Al1 B2 Lu1 O6 (R-3)
functional: r2SCAN
theoretical band gap: 6.5 eV

AuBe5-type UNi₅
functional: r2SCAN
shear modulus: 80 GPa
Young's modulus: 211 GPa